Calculated properties

- an isolated pair of neutral Si and Y atoms, lowest electronic state found, spin-unrestricted: scalar-relativistic Hartree-Fock (remark: unlike r2SCAN's) net unpaired electron count at an internuclear distance of 0.2 Å 3, net unpaired electron count at an internuclear distance of 1 Å 3
- clean (100)-oriented TiN surface, reaction Ru(chd)(CO)3 → C9H7O3Ru* + H* (by C-H scission, on the surface's metal atoms; Ru(chd)(CO)3 = tricarbonyl(1,3-cyclohexadiene)ruthenium) at a full inhibitor layer of butanal (bound by butanal → C4H7O* + ½ H2; 5.6 per nm²), less one molecule per cell,, surface cell area 1.78 nm², p = 10 Pa: transition-state theory on rev-vdW-DF2//r²SCAN+rVV10 (remark: not checked against measurements; its electronic state is in doubt; with estimated vibrations) Ea(from adsorbed state, 250 °C) in the Arrhenius rate law 2.19 eV, log10 of the rate constant from the adsorbed state in s⁻¹ at 250 °C -8.8, base-10 logarithm of the reactive sticking coefficient, 250 °C -23.5
- C_i near the SiO₂/4H-SiC interface on the polar c-plane faces, 0.6 Å into the amorphous SiO2 from interface 2, the C face, (000-1), of 4H-SiC against SiO2, bonded to 1 C + 2 O at charge +2, bonded to 1 C + 1 H + 1 O + 1 Si at charge -2, Fermi level at the VBM of 4H-SiC, against graphite: r²SCAN (remark: one site in one model; includes a wider rearrangement of the stack; not checked against measurements) defect formation energy in charge state +1 1.85 eV, defect formation energy in charge state 0 1.83 eV, defect formation energy in charge state -1 4.90 eV
- α-cristobalite SiO₂(101) with a surface NH₂ density of 4.9 nm⁻², band of the Si-N stretch of NH2 bonded to Si (mixed with the motion of the slab's own bonds; 7 modes per cell), slab model with a cell area of 1.6 nm²: PBEsol (remark: not checked against measurements; one of several forms of this termination) integrated IR absorption intensity per cell, polarised along the surface normal 0.1 km/mol
- Sc3MgRu2 (space group P4/mmm), r2SCAN structure: PBEsol + Boltzmann transport with a constant mean free path (remark: the same calculation in r2SCAN missed its lab check) ordinary Hall coefficient for B ∥ a and ωcτ ≪ 1 at 295 K (RH < 0 for electrons) 3.63 ×10⁻¹⁰ m³/C, low-field ordinary Hall coeff. (295 K, B ∥ c, n-type negative) 0.605 ×10⁻¹⁰ m³/C, ordinary RH at 295 K (low-field limit, directional average, negative if electron-like) 2.62 ×10⁻¹⁰ m³/C
- wurtzite gallium nitride, cobalt-for-gallium substitution (Co_{Ga}), charge state -1, 3 unpaired electrons, free-carrier scattering neglected, directionally averaged: PBEsol (partly with r²SCAN force constants) + T-matrix and Boltzmann transport (remark: the same calculation in r2SCAN missed its lab check on dopants that give free carriers; the defect's scattering is probably a little low; leaves out scattering by the defect's spin or reorientation) lattice thermal conductivity (LTC) with 1 × 10^17 defects/cm^3 at T = 300 K 224 W/mK, lattice thermal conductivity κL (300 K, 1e18 defects/cm³) 223 W/mK, phonon thermal conductivity at 300 K and a defect density of 1 × 10¹⁹ cm⁻³ 216 W/mK, κL at 300 K with 1 × 10²⁰ defects/cm³ 170 W/mK, κ_lat(300 K) at a defect concentration of 1×10²¹ cm⁻³ 84.2 W/mK
- Al substituting for Co at the Σ5 (310)[001] symmetric tilt grain boundary in fluorite CoSi2, solute coverage of 1.12 nm⁻²: PBEsol + Landauer transport (remark: the same calculation in r2SCAN missed its lab check on pure metals' clean boundaries; a lower structure may exist; may not be converged) additional specific resistance due to the solute 0.15 fΩ m², resistance-area product 2.37 fΩ m², R̄ 65.7 %, Landauer conductance per unit cross-sectional area 0.2770 ×10¹⁵ S/m²
- N on O's site near the interface of amorphous SiO2 on amorphous InGaZnO4 (model 2), 3.5 Å into the amorphous InGaZnO4 from interface 1: r²SCAN (remark: one site in one model; the same calculation in HSE06 missed its lab check) thermodynamic transition level ε(+1/-1) relative to the valence band maximum of amorphous InGaZnO₄ 0.34 eV
- gaseous TiCl(OMe)2, name: chlorodimethoxotitanium: CCSD(T)//ωB97X-D3(BJ) (remark: not checked against measurements; a large triples correction) IE_v 7.53 eV
- wurtzite AlN with P on 4.17% of the anion sites, stress-free, Al48P2N46 cell, single domain: r²SCAN (remark: not checked against measurements) C11 386 GPa, C12 134 GPa, C13 100 GPa, C33 371 GPa, C44 116 GPa
- heavily antimony-doped 3C-SiC (F-43m, doping concentration 3.0×10²¹ cm⁻³, 6.25% Si-site substitution), periodic dopants in charge state q = 0, undoped lattice parameters from r2SCAN, w/o SOC: LAK on r²SCAN geometries (remark: not checked against measurements) EF − EC (rigid-band approximation, undoped host at the same electron concentration) 0.940 eV, D(EF) for rigid bands of the pure host at matched electron density 5.6e+21 per eV per cm³
- Sc-decorated (10-11)[1-210] symmetric tilt grain boundary in hcp Ru, substituted for Ru, areal solute concentration 2.53 atoms/nm²: LAK + Landauer transport (remark: the same calculation in r2SCAN missed its lab check on pure metals' clean boundaries; may not be converged) additional specific resistance due to the solute 0.213 fΩ m², resistance-area product 0.500 fΩ m², R̄ 44.9 %, Landauer conductance per unit cross-sectional area 0.8980 ×10¹⁵ S/m²